Formula	Case	Theory	Mean distance to the nearest neighbour [Å]	Height between the outermost atoms [Å]	Distance from a replaced site to the nearest atom of the rest of the film [Å]
HfC (hafnium(IV) carbide)	(001) film, thickness ≈ 12 Å, Nb substituted for the outermost Hf	PBEsol	2.177	9.092	2.031